In5Al2P6As [Imm2], point defect Hg_Al (next to 4 P), substituted fraction x = 1/4 by SevenNet-l3i5 (machine-learned potential) => substitution energy 1.66 eV